* gaseous AsMe2(OtBu)⁻, doublet, anion of: (tert-butoxy)dimethylarsine: ωB97X-D3(BJ) (remark: the ion is at best metastable) distance from the arsenic centre to a ligand carbon atom 1.963 Å, d(As–O) 2.498 Å, C–As–C angle 96 degrees, smallest ∠(C–As–O) 79 degrees, θ_max(C–As–O) 84 degrees